First-principles data

At the r²SCAN+rVV10 with HSE06 band edges level, tetragonal ZrO2(001) on a tetragonal Cu2ZnSiTe4(001) substrate shows a valence-band edge of ZrO2 above that of Cu2ZnSiTe4 of -4.16 eV and a conduction-band edge of ZrO2 above that of Cu2ZnSiTe4 of 0.66 eV.